Simulation summary

r²SCAN+D3(BJ) predicts that ordered MoSSe0.5Te0.5 [P3m1] has a formation enthalpy of -0.7 eV/atom.
PBEsol gives ordered PbS0.125Te0.875 [Pmmm] a formation enthalpy of -0.4 eV/atom.
SevenNet-l3i5 (machine-learned potential) gives ordered W0.5Mo0.5Se1.5Te0.5 [P3m1] (remark: doubtful: it includes the strain energy of another functional's geometry) a formation enthalpy of -0.5 eV/atom.
Experiment gives Rb2TaCl6 (phase not stated) a formation enthalpy of -1669 kJ/mol (single crystal, 298 K). r2SCAN predicts that Rb2TaCl6 (rubidium tantalum chloride) [Fm-3m] has a formation enthalpy of -1.9 eV/atom.